WTe2, sheet, +1% in-plane uniaxial strain perpendicular to the shortest lattice vector
functional: PBE
transverse in-plane strain ε_trans: -0.328 %

AlTaC2 (No. 186)
functional: PBEsol
minimum optical phonon frequency ω_min at the Γ point (imaginary modes negative): 77.53 1/cm

LiVF3 (R-3), -0.5% biaxial strain in the (0001) plane
functional: WC
net spin moment: 0.0 Bohr magnetons per atom

ordered PbSe0.5Te0.5 (No. 12)
functional: rev-vdW-DF2
cell length a: 12.38 Å
b: 4.400 Å
unit cell dimension c: 9.214 Å
density: 8.221 g/cm^3
average nearest-neighbor distance: 2.949 Å
∠(a, c) of the conventional cell: 90.71 deg

TmV2Sn2 (No. 57)
functional: PBE
enthalpy of formation: -0.1 eV/atom

NbReS2Se2 (No. 156)
functional: optB88-vdW
D(E) averaged from about 0.2 eV below to about 0.2 eV above EF: 0.775 states/eV per atom
largest on-site spin moment: 0.001 μ_B

In2Al4As4BiP (No. 156), 3 GPa
functional: LDA
D(E) averaged from about 0.4 eV below to about 0.4 eV above EF: 0.149 states/eV per atom

VTi2NiSi4 (Pm), on the lattice of ZrTi2NiSi4
functional: PBE
average nearest-neighbor distance: 2.456 Å
avg. NN distance at the V site (14 neighbors): 2.946 Å